First-principles data

- NbO (niobium(II) oxide) [Pm-3m], species: O2: r2SCAN negative of the reaction energy for O2 uptake 8.12 eV per molecule, first-step O2 uptake by mass 7.3 %